{"formula": "Y3Co2Ni", "sg": "P4/mmm", "case": "(110) surface, 9.4 Å film", "xc": "HSE06", "density of states N(E) averaged over approximately EF ± 0.2 eV [states/eV per atom]": 0.602, "near-EF spin polarization [%]": -0.48, "largest local magnetic moment (spin contribution) [μ_B]": 1.762}